Relaxed structures from a DFT study of interstitial O near the interface of SiO2 on the polar faces of 4H-SiC (model 3)

They can include metastable forms and reference structures, such as a clean host or a free molecule. Learned potentials proposed many of the starting structures, and made any amorphous part.

A periodic cell (C91H8O63Si119, charge +1, net moment 1 μB), relaxed in r2SCAN:
281
Lattice="11.0972 0 0 -0.4268 11.089 0 -0.2774 0.1456 26.3739" pbc="T T T"
C 8.047 0.794 0.65
C 4.142 4.504 0.587
C 3.291 7.493 0.573
C 0.053 0.059 0.723
C 5.046 1.532 0.677
C 1.981 2.18 0.718
C 10.15 3.014 0.699
C 7.151 3.77 0.656
C 1.176 5.223 0.718
C 6.328 6.715 0.736
C 5.524 9.652 0.657
C 9.317 5.973 0.762
C 0.351 8.18 0.762
C 8.526 8.99 0.788
C 2.433 10.423 0.812
Si 3.737 2.763 1.213
Si 2.884 5.746 1.246
Si 9.782 1.269 1.252
Si 6.755 2.035 1.288
Si 0.739 3.505 1.313
Si 8.867 4.248 1.289
Si 5.868 4.989 1.284
Si -0.088 6.462 1.338
Si 8.046 7.213 1.31
Si 5.028 7.948 1.281
Si 7.188 10.191 1.346
Si 4.209 10.892 1.264
Si 2.043 8.661 1.354
Si 10.242 9.451 1.38
Si 1.63 0.548 1.604
C 3.739 2.765 3.144
C 9.747 1.281 3.179
C 6.744 2.027 3.18
C 0.769 3.499 3.203
C 8.882 4.239 3.183
C 5.882 4.987 3.179
C 2.902 5.734 3.159
C -0.074 6.465 3.222
C 8.04 7.229 3.195
C 5.027 7.945 3.181
C 2.058 8.674 3.239
C 7.183 10.168 3.22
C 4.186 10.894 3.181
C 10.197 9.435 3.256
C 1.631 0.549 3.392
Si 6.317 0.304 3.831
Si 8.456 2.516 3.815
Si 5.452 3.26 3.8
Si 2.477 4.005 3.81
Si 10.589 4.743 3.833
Si 7.613 5.487 3.798
Si 4.598 6.22 3.815
Si 9.749 7.705 3.848
Si 6.741 8.437 3.827
Si 3.761 9.175 3.845
Si 3.362 1.054 3.87
Si 0.325 1.798 3.89
Si 1.63 6.949 3.853
Si 0.785 9.89 3.928
Si 8.894 10.658 3.854
C 6.316 0.301 5.725
C 8.455 2.52 5.717
C 5.453 3.263 5.707
C 2.475 3.999 5.716
C 10.61 4.746 5.725
C 7.64 5.494 5.685
C 4.599 6.214 5.721
C 1.635 6.954 5.747
C 9.754 7.71 5.735
C 6.74 8.431 5.723
C 3.759 9.177 5.743
C 8.885 10.651 5.748
C 3.345 1.051 5.759
C 0.335 1.789 5.773
C 0.784 9.903 5.801
Si 6.738 2.029 6.335
Si 8.911 4.249 6.329
Si 5.929 5.001 6.267
Si 8.05 7.224 6.339
Si 1.626 0.551 6.394
Si 9.726 1.287 6.373
Si 3.746 2.78 6.366
Si 0.777 3.512 6.378
Si 2.894 5.709 6.373
Si -0.073 6.474 6.369
Si 5.031 7.935 6.36
Si 2.064 8.669 6.403
Si 10.168 9.424 6.398
Si 7.17 10.153 6.357
Si 4.187 10.899 6.375
C 6.268 5.108 8.085
C 6.725 2.041 8.217
C 8.992 4.248 8.207
C 8.108 7.285 8.217
C 5.023 7.916 8.248
C 7.161 10.148 8.246
C 1.597 0.527 8.289
C 9.721 1.278 8.251
C 3.675 2.731 8.252
C 0.781 3.499 8.275
C 2.796 5.717 8.265
C -0.096 6.498 8.261
C 2.057 8.665 8.295
C 10.174 9.439 8.289
C 4.17 10.902 8.26
Si 7.322 3.739 8.794
Si 6.444 6.816 8.828
Si 10.991 0.053 8.931
Si 8.006 0.786 8.856
Si 4.998 1.554 8.886
Si 2.005 2.223 8.93
Si 10.187 2.988 8.875
Si 1.113 5.251 8.921
Si 9.32 6.002 8.87
Si 3.312 7.407 8.938
Si 0.342 8.204 8.945
Si 8.485 8.957 8.915
Si 5.445 9.656 8.88
Si 2.465 10.392 8.92
O 5.263 4.862 9.041
Si 3.747 4.372 9.075
C 7.979 0.768 10.725
C 7.154 3.756 10.653
C 6.311 6.721 10.705
C 4.96 1.543 10.767
C 1.993 2.252 10.841
C 10.127 2.986 10.752
C 1.113 5.242 10.827
C 9.291 5.988 10.755
C 3.274 7.407 10.849
C 8.441 8.908 10.826
C 5.421 9.646 10.763
C 2.436 10.397 10.815
C 10.529 11.143 10.842
C 3.947 4.433 10.931
C 0.318 8.208 10.866
Si 5.779 4.968 11.193
Si 6.698 2.033 11.272
Si 8.852 4.251 11.307
Si 9.639 1.29 11.431
Si 0.703 3.506 11.433
Si 7.993 7.16 11.433
Si 5.006 7.908 11.384
Si 7.132 10.138 11.386
Si 4.149 10.89 11.399
Si 1.57 0.536 11.46
Si -0.131 6.485 11.479
Si 2.03 8.689 11.506
Si 10.124 9.433 11.525
Si 3.684 2.732 11.553
Si 2.779 5.704 11.565
C 6.691 2.002 13.079
C 8.882 4.258 13.126
C 5.816 4.98 13.051
C 1.576 0.577 13.341
C 0.68 3.515 13.312
C 5.006 7.876 13.257
C 7.115 10.112 13.257
C 4.166 10.879 13.281
C 9.583 1.3 13.352
C -0.098 6.492 13.396
C 7.996 7.111 13.353
C 2.054 8.719 13.441
C 3.755 2.757 13.505
C 2.816 5.685 13.504
C 10.125 9.457 13.484
Si 6.299 0.339 13.772
Si 7.487 5.268 13.845
Si 6.712 8.355 13.844
Si 0.207 1.79 13.859
Si 8.248 2.665 13.86
Si 5.613 3.309 13.871
Si 10.481 4.763 13.903
Si 4.614 6.13 13.858
Si 3.33 1.003 13.959
Si 9.675 7.683 14.029
Si 3.832 9.154 13.97
Si 8.748 10.663 14.005
Si 2.35 3.907 14.092
Si 1.606 7.008 14.08
Si 0.773 9.985 14.089
C 7.116 3.753 15.085
O 6.427 0.57 15.384
O 0.047 1.846 15.468
O 10.185 4.828 15.53
O 4.888 5.929 15.462
H 9.647 7.653 15.51
O 6.687 8.265 15.468
O 3.39 0.801 15.574
O 4.202 9.13 15.599
O 8.429 10.679 15.636
O 2 3.614 15.714
O 1.687 7.234 15.711
O 0.965 10.226 15.734
H 7.109 3.767 16.171
Si 5.53 8.745 16.499
Si 7.083 11.111 16.457
Si 2.354 0.139 16.625
Si 0.959 2.62 16.552
Si 10.484 4.87 17.121
Si 4.708 6.04 17.061
Si 1.837 6.745 17.25
O 6.267 9.961 17.279
O 1.653 1.417 17.361
O 3.165 5.868 17.438
O 7.89 1.211 17.461
O -0.066 3.399 17.529
O 0.589 5.822 17.532
O 5.202 7.526 17.506
O 5.496 4.856 17.801
O 2.689 10.501 17.831
O 9.297 5.503 18.025
O 1.822 7.822 18.453
Si 7.596 1.67 18.962
O 7.029 3.18 19.016
Si 5.712 4.097 19.211
O 10.494 7.642 19.438
Si 2.571 10.516 19.447
Si 9.613 6.263 19.453
O 4.456 3.162 19.627
O 6.533 0.674 19.691
Si 0.896 8.204 19.742
O 8.996 1.615 19.776
O 3.833 9.61 19.926
O 1.15 9.813 19.866
O 8.167 6.664 20.029
O 3.061 0.926 20.075
O 10.418 5.156 20.343
O 5.963 5.211 20.353
O 5.873 7.864 20.516
Si 3.847 2.169 20.766
Si 6.758 6.544 20.797
Si 4.775 8.93 21.048
O 1.338 7.603 21.193
Si 6.285 0.593 21.303
Si 9.056 1.692 21.382
O 5.034 1.541 21.676
O 2.923 3.038 21.763
O 9.412 3.186 21.84
Si 10.359 4.49 21.813
O 5.582 10.153 21.763
O 10.144 0.665 21.987
O 7.616 1.219 21.986
O 2.804 5.691 22.097
O 3.806 8.128 22.056
Si 2.466 7.266 22.301
O 0.695 4.14 22.447
O 7.094 6.384 22.381
Si 2.298 4.247 22.622
O 9.65 5.575 22.758
O 8.751 9.641 23.235
Si 8.264 6.003 23.417
Si 9.516 11.059 23.42
O 2.019 7.588 23.868
O -0.109 11.015 24.095
O 2.713 4.189 24.209
O 8.677 7.282 24.299
Si 8.071 8.746 24.399
O 9.055 0.832 24.455
O 7.795 4.915 24.493
O 6.464 8.623 24.51
O 7.162 2.434 24.646
O 5.296 4.134 24.591
O 4.101 6.412 24.747
O 3.969 9.12 24.677
O 5.974 11.111 24.651
Si 3.186 7.733 25.034
Si 3.933 4.827 25.086
Si 7.612 0.996 25.166
Si 6.776 3.882 25.173
Si 5.398 9.681 25.17
Si 0.83 0.393 25.539
O 1.395 1.966 25.689
O 8.559 9.449 25.768
O 1.774 10.574 25.774
H 4.777 1.659 25.952
H 9.909 3.179 25.974
H 0.849 5.36 25.992
H 9.075 6.135 26.047
H 6.063 6.858 26.015
H 0.074 8.338 26.038

A periodic cell (C91H8O63Si119, charge -1, net moment 1 μB), relaxed in r2SCAN:
281
Lattice="11.0972 0 0 -0.4268 11.089 0 -0.2774 0.1456 26.3739" pbc="T T T"
C 4.128 4.503 0.588
C 3.278 7.492 0.571
C 0.043 0.057 0.726
C 8.037 0.794 0.652
C 5.034 1.532 0.678
C 1.965 2.19 0.733
C 10.135 3.016 0.704
C 7.139 3.77 0.658
C 1.158 5.227 0.723
C 6.318 6.716 0.738
C 5.515 9.651 0.653
C 9.304 5.974 0.769
C 0.338 8.178 0.775
C 8.517 8.99 0.799
C 2.42 10.415 0.818
Si 3.722 2.758 1.222
Si 2.868 5.746 1.249
Si 9.779 1.268 1.259
Si 6.742 2.033 1.296
Si 0.73 3.503 1.318
Si 8.857 4.248 1.301
Si 5.856 4.989 1.291
Si 8.036 7.211 1.325
Si 5.019 7.948 1.284
Si 4.193 10.89 1.262
Si -0.1 6.461 1.355
Si 2.033 8.664 1.362
Si 10.236 9.451 1.394
Si 7.181 10.189 1.353
Si 1.63 0.549 1.602
C 3.73 2.767 3.147
C 9.739 1.278 3.179
C 6.735 2.024 3.179
C 0.751 3.503 3.208
C 8.863 4.241 3.187
C 5.865 4.988 3.175
C 2.887 5.738 3.152
C -0.092 6.463 3.235
C 8.025 7.224 3.206
C 5.015 7.949 3.175
C 2.044 8.671 3.244
C 7.173 10.165 3.219
C 4.174 10.89 3.17
C 10.184 9.431 3.267
C 1.62 0.547 3.389
Si 6.306 0.296 3.829
Si 8.452 2.515 3.819
Si 5.449 3.262 3.809
Si 2.461 4.011 3.808
Si 7.59 5.481 3.818
Si 4.584 6.225 3.812
Si 6.729 8.434 3.836
Si 3.748 9.174 3.849
Si 3.352 1.048 3.865
Si 0.32 1.798 3.895
Si 10.569 4.74 3.851
Si 1.614 6.949 3.862
Si 9.732 7.701 3.869
Si 0.774 9.891 3.936
Si 8.885 10.657 3.862
C 6.306 0.281 5.708
C 3.34 1.043 5.742
C 8.458 2.514 5.704
C 5.465 3.265 5.709
C 2.464 4.013 5.704
C 10.576 4.741 5.743
C 7.597 5.484 5.699
C 4.581 6.233 5.695
C 6.727 8.426 5.727
C 3.743 9.181 5.741
C 0.334 1.791 5.773
C 1.614 6.956 5.752
C 9.728 7.701 5.756
C 0.768 9.908 5.807
C 8.876 10.65 5.753
Si 6.755 1.999 6.327
Si 3.752 2.781 6.314
Si 5.879 5.025 6.323
Si 1.625 0.559 6.402
Si 9.725 1.288 6.378
Si 0.764 3.519 6.382
Si 8.862 4.243 6.362
Si 2.894 5.729 6.375
Si -0.091 6.465 6.386
Si 8.018 7.202 6.361
Si 5.015 7.944 6.366
Si 2.047 8.673 6.407
Si 10.152 9.419 6.408
Si 7.161 10.146 6.366
Si 4.182 10.899 6.383
C 3.602 2.75 8.146
C 5.892 5.137 8.147
C 6.823 1.913 8.152
C 8.84 4.239 8.238
C 8.039 7.219 8.244
C 1.614 0.546 8.297
C 9.752 1.27 8.254
C 0.747 3.52 8.274
C 2.882 5.734 8.263
C -0.094 6.473 8.277
C 5.005 7.964 8.256
C 2.036 8.68 8.296
C 10.157 9.422 8.298
C 7.172 10.116 8.254
C 4.168 10.901 8.261
Si 8.05 0.752 8.841
Si 7.026 3.719 8.815
Si 6.324 6.761 8.845
Si -0.091 0.053 8.928
Si 5.056 1.56 8.9
Si 2.002 2.276 8.935
Si 10.122 3.01 8.869
Si 4.203 4.507 8.907
Si 1.187 5.245 8.913
Si 9.287 5.961 8.873
Si 3.307 7.441 8.921
Si 0.332 8.192 8.941
Si 8.459 8.911 8.916
Si 5.444 9.673 8.885
Si 2.474 10.405 8.92
O 5.292 3.224 9.269
C 8.006 0.76 10.728
C 7.161 3.753 10.718
C 6.312 6.72 10.74
C -0.113 0.062 10.844
C 4.972 1.452 10.817
C 2.034 2.288 10.836
C 10.142 2.992 10.756
C 4.084 4.547 10.84
C 1.158 5.248 10.822
C 9.305 5.981 10.766
C 3.286 7.444 10.842
C 8.454 8.903 10.835
C 5.439 9.64 10.778
C 2.444 10.397 10.823
C 0.327 8.207 10.868
Si 6.709 2.004 11.29
Si 8.871 4.245 11.311
Si 5.853 4.99 11.314
Si 1.604 0.557 11.446
Si 9.662 1.29 11.422
Si 0.73 3.519 11.416
Si 8.013 7.157 11.432
Si 5.018 7.914 11.393
Si 7.151 10.136 11.386
Si 4.158 10.853 11.432
Si 3.761 2.782 11.47
Si 2.838 5.727 11.513
Si -0.105 6.478 11.462
Si 2.037 8.696 11.498
Si 10.144 9.437 11.514
C 6.714 1.991 13.11
C 8.901 4.256 13.142
C 5.85 4.993 13.139
C 1.601 0.59 13.334
C 0.703 3.521 13.303
C 5.019 7.882 13.277
C 7.134 10.11 13.268
C 4.178 10.863 13.317
C 9.609 1.3 13.355
C -0.077 6.492 13.389
C 8.019 7.113 13.368
C 2.068 8.721 13.448
C 3.784 2.783 13.47
C 2.844 5.691 13.479
C 10.147 9.463 13.485
Si 6.314 0.328 13.783
Si 0.233 1.797 13.846
Si 6.732 8.353 13.848
Si 3.356 1.025 13.933
Si 8.28 2.654 13.866
Si 5.643 3.301 13.897
Si 10.507 4.764 13.89
Si 7.53 5.268 13.889
Si 4.623 6.142 13.875
Si 9.703 7.687 14.019
Si 3.843 9.15 13.991
Si 8.772 10.664 13.999
Si 2.38 3.919 14.059
Si 1.628 7.001 14.057
Si 0.797 9.995 14.076
C 7.162 3.73 15.12
O 6.43 0.539 15.406
O 0.081 1.86 15.463
O 10.224 4.843 15.53
O 4.853 5.951 15.492
H 9.688 7.656 15.504
O 6.702 8.259 15.479
O 3.407 0.855 15.564
O 4.209 9.115 15.632
O 8.454 10.68 15.642
O 2.032 3.639 15.7
O 1.719 7.203 15.703
O 0.999 10.245 15.729
H 7.166 3.722 16.206
Si 0.995 2.643 16.532
Si 5.549 8.738 16.51
Si 7.103 11.095 16.458
Si 2.381 0.17 16.605
Si 10.511 4.88 17.114
Si 4.709 6.05 17.083
Si 1.849 6.753 17.247
O 6.301 9.944 17.3
O 1.682 1.443 17.36
O 7.9 1.198 17.47
O -0.025 3.416 17.526
O 3.174 5.885 17.505
O 5.229 7.525 17.535
O 0.594 5.847 17.559
O 5.5 4.854 17.808
O 2.712 10.532 17.823
O 9.313 5.497 18.026
O 1.819 7.857 18.433
Si 7.598 1.663 18.962
O 7.037 3.177 19.024
Si 5.721 4.098 19.212
Si 9.625 6.266 19.445
O 10.499 7.651 19.44
Si 2.577 10.529 19.432
O 4.467 3.165 19.637
O 6.526 0.679 19.696
Si 0.903 8.22 19.729
O 8.995 1.604 19.782
O 3.833 9.615 19.923
O 1.153 9.83 19.855
O 8.175 6.668 20.019
O 3.065 0.932 20.078
O 5.974 5.213 20.353
O 10.424 5.166 20.35
O 5.883 7.871 20.51
Si 3.848 2.174 20.771
Si 6.769 6.55 20.792
Si 4.778 8.931 21.041
O 1.35 7.62 21.179
Si 6.28 0.597 21.308
Si 9.054 1.688 21.388
O 5.029 1.542 21.686
O 2.92 3.044 21.76
O 9.411 3.187 21.83
Si 10.356 4.492 21.816
O 5.582 10.155 21.759
O 10.135 0.661 21.994
O 7.608 1.228 21.986
O 3.815 8.119 22.043
O 2.789 5.695 22.087
Si 2.466 7.272 22.3
O 0.692 4.137 22.446
O 7.102 6.389 22.373
Si 2.295 4.251 22.628
O 9.644 5.571 22.763
O 8.746 9.641 23.239
Si 8.258 6.002 23.425
Si 9.508 11.06 23.436
O 2.015 7.599 23.858
O -0.118 11.022 24.099
O 2.711 4.191 24.206
O 8.673 7.285 24.294
O 9.036 0.84 24.448
Si 8.063 8.747 24.408
O 7.78 4.909 24.483
O 6.457 8.623 24.5
O 7.143 2.433 24.644
O 5.287 4.143 24.588
O 5.969 11.107 24.644
O 4.08 6.412 24.738
O 3.968 9.115 24.665
Si 3.174 7.738 25.045
Si 3.925 4.83 25.102
Si 7.598 0.997 25.178
Si 6.762 3.88 25.186
Si 5.392 9.679 25.177
Si 0.83 0.393 25.551
O 1.374 1.966 25.683
O 8.548 9.447 25.771
O 1.752 10.545 25.766
H 4.764 1.663 25.953
H 9.893 3.182 25.979
H 0.823 5.368 25.998
H 6.059 6.858 26.017
H 9.068 6.136 26.055
H 0.06 8.335 26.051

A periodic cell (C91H8O63Si119, net moment 2 μB), relaxed in r2SCAN:
281
Lattice="11.0972 0 0 -0.4268 11.089 0 -0.2774 0.1456 26.3739" pbc="T T T"
C 4.128 4.495 0.587
C 3.279 7.484 0.573
C 0.044 0.049 0.727
C 8.038 0.785 0.651
C 5.034 1.523 0.677
C 1.964 2.181 0.731
C 10.135 3.008 0.704
C 7.139 3.761 0.658
C 1.158 5.219 0.722
C 6.318 6.707 0.74
C 5.515 9.643 0.655
C 9.304 5.965 0.771
C 0.339 8.17 0.774
C 8.516 8.982 0.799
C 2.42 10.407 0.82
Si 3.721 2.75 1.213
Si 2.869 5.739 1.243
Si 9.779 1.259 1.253
Si 6.744 2.024 1.289
Si 0.73 3.495 1.312
Si 8.855 4.24 1.296
Si 5.855 4.979 1.284
Si -0.1 6.454 1.35
Si 8.036 7.202 1.321
Si 5.018 7.94 1.281
Si 7.18 10.181 1.349
Si 4.194 10.881 1.259
Si 2.034 8.656 1.358
Si 10.235 9.443 1.389
Si 1.629 0.541 1.599
C 3.728 2.757 3.145
C 9.739 1.27 3.178
C 6.736 2.015 3.178
C 0.751 3.495 3.206
C 8.864 4.232 3.189
C 5.864 4.977 3.176
C 2.887 5.73 3.154
C -0.092 6.456 3.234
C 8.023 7.214 3.208
C 5.015 7.939 3.178
C 2.044 8.663 3.245
C 7.173 10.156 3.22
C 4.174 10.882 3.173
C 10.183 9.421 3.267
C 1.619 0.538 3.389
Si 6.307 0.287 3.825
Si 8.453 2.505 3.812
Si 5.446 3.248 3.796
Si 2.46 4.002 3.8
Si 10.571 4.732 3.844
Si 7.588 5.471 3.809
Si 4.584 6.215 3.805
Si 6.729 8.426 3.832
Si 3.748 9.165 3.846
Si 3.35 1.039 3.86
Si 0.319 1.789 3.889
Si 1.614 6.942 3.856
Si 9.731 7.692 3.864
Si 0.773 9.882 3.931
Si 8.886 10.648 3.857
C 6.308 0.274 5.711
C 3.336 1.034 5.746
C 8.459 2.506 5.704
C 5.458 3.241 5.705
C 2.462 4.006 5.704
C 10.579 4.736 5.741
C 7.595 5.47 5.705
C 4.584 6.218 5.701
C 6.727 8.417 5.729
C 3.745 9.17 5.744
C 0.333 1.784 5.772
C 1.614 6.95 5.751
C 9.725 7.69 5.758
C 0.767 9.898 5.807
C 8.876 10.641 5.752
Si 6.76 1.989 6.321
Si 3.74 2.772 6.309
Si 5.871 4.985 6.285
Si 1.619 0.549 6.396
Si 9.727 1.278 6.374
Si 0.763 3.511 6.377
Si 8.872 4.233 6.351
Si 2.89 5.721 6.359
Si -0.091 6.46 6.381
Si 8.013 7.192 6.358
Si 5.018 7.933 6.363
Si 2.047 8.668 6.404
Si 10.149 9.41 6.404
Si 7.164 10.136 6.361
Si 4.183 10.89 6.376
C 5.953 5.107 8.131
C 6.825 1.922 8.16
C 3.599 2.729 8.158
C 8.876 4.235 8.233
C 8.029 7.198 8.247
C 1.608 0.538 8.295
C 9.751 1.265 8.253
C 0.756 3.515 8.274
C 2.876 5.738 8.257
C -0.09 6.473 8.276
C 5.007 7.945 8.259
C 2.038 8.678 8.296
C 10.152 9.411 8.298
C 7.172 10.108 8.252
C 4.173 10.9 8.259
Si 8.052 0.742 8.843
Si 7.127 3.708 8.815
Si 5.056 1.576 8.858
Si 1.985 2.26 8.945
Si 10.139 2.997 8.875
Si 1.173 5.241 8.922
Si 9.299 5.962 8.881
Si 6.32 6.764 8.89
Si 3.304 7.449 8.931
Si 0.333 8.193 8.946
Si 8.454 8.905 8.922
Si 5.449 9.67 8.884
Si 2.473 10.405 8.918
Si 10.572 11.133 8.932
Si 4.09 4.497 8.951
O 5.33 3.369 9.194
C 8.006 0.765 10.726
C 7.176 3.767 10.714
C 10.981 0.063 10.844
C 4.981 1.52 10.774
C 2.029 2.29 10.84
C 10.144 2.994 10.758
C 1.155 5.253 10.826
C 9.309 5.989 10.771
C 6.307 6.726 10.758
C 3.284 7.45 10.846
C 8.451 8.904 10.837
C 5.438 9.654 10.773
C 2.447 10.412 10.817
C 4.067 4.552 10.852
C 0.329 8.214 10.87
Si 6.723 2.021 11.285
Si 8.885 4.254 11.322
Si 5.853 4.992 11.32
Si 9.662 1.293 11.429
Si 0.728 3.524 11.427
Si 8.017 7.162 11.447
Si 5.011 7.929 11.405
Si 7.151 10.141 11.39
Si 4.161 10.886 11.405
Si 1.599 0.559 11.452
Si 3.747 2.793 11.486
Si 2.826 5.741 11.533
Si -0.104 6.489 11.474
Si 2.038 8.71 11.504
Si 10.142 9.44 11.522
C 6.712 2.004 13.099
C 8.902 4.264 13.147
C 5.845 4.999 13.137
C 1.598 0.598 13.335
C 0.701 3.53 13.308
C 5.017 7.893 13.278
C 7.133 10.118 13.267
C 4.181 10.889 13.29
C 9.607 1.307 13.357
C -0.076 6.501 13.396
C 8.017 7.119 13.375
C 2.068 8.735 13.445
C 3.78 2.792 13.468
C 2.842 5.702 13.484
C 10.145 9.47 13.487
Si 6.315 0.341 13.779
Si 3.352 1.033 13.933
Si 0.23 1.804 13.853
Si 8.278 2.661 13.868
Si 5.641 3.308 13.898
Si 10.506 4.773 13.902
Si 7.528 5.274 13.894
Si 4.622 6.153 13.883
Si 6.73 8.364 13.856
Si 9.702 7.695 14.03
Si 3.843 9.171 13.982
Si 8.769 10.671 14.006
Si 2.376 3.928 14.067
Si 1.629 7.017 14.068
Si 0.794 10.004 14.082
C 7.157 3.734 15.119
O 6.434 0.56 15.396
O 0.078 1.87 15.467
O 10.21 4.843 15.534
O 4.862 5.956 15.492
H 9.687 7.665 15.513
O 6.695 8.269 15.483
O 3.41 0.851 15.557
O 4.212 9.149 15.616
O 8.448 10.688 15.641
O 2.033 3.642 15.7
O 1.73 7.227 15.706
O 0.996 10.254 15.729
H 7.161 3.726 16.204
Si 0.995 2.649 16.54
Si 5.54 8.757 16.51
Si 7.099 11.113 16.46
Si 2.385 0.173 16.609
Si 10.504 4.886 17.121
Si 4.707 6.06 17.088
Si 1.85 6.762 17.251
O 6.29 9.964 17.294
O 1.688 1.449 17.357
O 7.9 1.216 17.465
O -0.023 3.425 17.529
O 0.59 5.86 17.538
O 3.17 5.882 17.491
O 5.206 7.545 17.528
O 5.508 4.873 17.812
O 2.714 10.531 17.821
O 9.309 5.505 18.03
O 1.824 7.856 18.441
Si 7.6 1.674 18.964
O 7.04 3.187 19.02
Si 5.724 4.106 19.216
O 10.499 7.655 19.437
Si 2.58 10.531 19.434
Si 9.621 6.273 19.452
O 4.468 3.17 19.629
O 6.529 0.685 19.691
Si 0.901 8.224 19.734
O 8.998 1.609 19.779
O 3.835 9.617 19.921
O 1.154 9.834 19.853
O 8.173 6.675 20.025
O 3.068 0.937 20.071
O 5.975 5.216 20.361
O 10.422 5.17 20.35
O 5.878 7.872 20.515
Si 3.851 2.179 20.765
Si 6.767 6.554 20.8
Si 4.776 8.935 21.044
O 1.345 7.624 21.183
Si 6.282 0.601 21.305
Si 9.058 1.689 21.386
O 5.033 1.548 21.68
O 2.923 3.048 21.755
O 9.415 3.187 21.831
Si 10.358 4.493 21.815
O 5.581 10.16 21.758
O 10.137 0.657 21.991
O 7.612 1.228 21.985
O 3.809 8.129 22.047
O 2.793 5.698 22.088
Si 2.465 7.274 22.3
O 0.694 4.139 22.443
O 7.102 6.394 22.38
Si 2.296 4.253 22.622
O 9.646 5.57 22.765
O 8.745 9.634 23.24
Si 8.261 6 23.427
Si 9.509 11.053 23.43
O 2.014 7.593 23.861
O -0.118 11.011 24.097
O 2.71 4.19 24.204
O 8.676 7.278 24.305
Si 8.065 8.741 24.408
O 9.04 0.831 24.451
O 7.782 4.906 24.487
O 6.459 8.615 24.506
O 7.147 2.427 24.646
O 5.287 4.134 24.59
O 5.969 11.101 24.647
O 4.086 6.408 24.743
O 3.966 9.112 24.671
Si 3.174 7.733 25.041
Si 3.925 4.824 25.094
Si 7.601 0.989 25.173
Si 6.765 3.874 25.18
Si 5.393 9.673 25.174
Si 0.83 0.384 25.545
O 1.372 1.959 25.684
O 8.549 9.442 25.774
O 1.752 10.538 25.769
H 4.764 1.652 25.952
H 9.891 3.175 25.979
H 0.824 5.361 25.997
H 6.058 6.851 26.019
H 0.061 8.328 26.05
H 9.066 6.129 26.056
